IrNi3Si4 (Pm); GFN1-xTB (tight binding) (remark: doubtful: it relaxed to a cell whose proportions differ from the given one's by over 8%); V/N: 14.2 Å^3/atom
wurtzite CdSe (P6_3mc), ε_biax = +1.2% in the (0001) plane; GGA-PBE; theoretical lowest direct bandgap: 0.497 eV; vs observed: unstrained CdSe (P63mc): band gap = 1.74 eV (300 K)